{"formula": "intermediate in the insertion reaction HfF4 + SiHCl → Hf(SiHClF)F3 in the gas phase", "case": "singlet state, old and new bonds both present", "xc": "ωB97X-D3(BJ)", "scissile Hf–F bond distance [Å]": 2.23, "Mayer bond index of the Hf-F bond that the reaction cleaves": 0.31, "Hf–Si separation for the bond created by the reaction [Å]": 2.91, "Mayer bond order (MBO) of the Hf–Si bond created during the reaction": 0.19, "Si–F separation for the bond created by the reaction [Å]": 1.76, "Mayer bond order (MBO) of the Si–F bond created during the reaction": 0.73}